First-principles data

GaN(10-10), with one NH2 on each top Ga and one H on each top N, after adsorbing 6.1 HF per nm², 0.99 nm² cell; RPBE//r2SCAN+rVV10; shift of the vacuum level from the unmodified surface (against the potential deep in the slab): 0.26 eV
β-Si3N4(10-10) after N → 3 Cl substitution at 2.3 sites/nm² on the clean surface, 1.32 nm² slab cell; RPBE//r2SCAN+rVV10 (remark: a rebuilt layer, which a real surface needn't reach); shift of the vacuum level from the unmodified surface (against the potential deep in the slab): 0.21 eV